First-principles data

Q: What does r2SCAN+rVV10 on r2SCAN geometries give for one impact of a neutral 50 eV Ar atom on Si(111), with one Cl on each top Si atom (incident along the normal, aimed at a point 0.1 Å from the highest Si atom, on a line that passes 0.10 Å from Cl 2.1 Å above the top and 0.10 Å from Si at the top, slab at 0 K, at the moment of the greatest force on the projectile) (remark: not checked against measurements; one trajectory, not a mean)?
A: The potential energy (relative to the slab at rest and the projectile far away) is 26.69 eV.